Task: estimate the harmonic transition-state theory on r²SCAN+rVV10//rev-vdW-DF2 result for the dissociation of adsorbed MoF6 into adsorbed MoF5 and F on NH-precovered Mo(110) (10.7 NH per nm²) (1.12 nm² of surface per periodic cell) (remark: the same calculation in rev-vdW-DF2 missed its lab check on clean surfaces' barriers; any barrier to entering the layer is left out; DFT didn't follow the whole path; may be too fast, as any rise to the separated fragments isn't counted).
Answer: log10 of the reactive sticking probability at 300 °C, assuming no blocking by the layer 0.0